First-principles data

Buckingham (force field) run on anatase TiO2 (space group I41/amd), +1.5% uniaxial strain along [110], other dimensions held finished: energy relative to the unstrained cell = 2.419 meV/atom, uniaxial stress, positive in tension = 4.487 GPa
r2SCAN+D3(BJ)-ATM run on AgNCO (space group No. 11), -1.5% [100] uniaxial strain finished: energy relative to the unstrained cell = 0.262 meV/atom, uniaxial stress, positive in tension = -0.393 GPa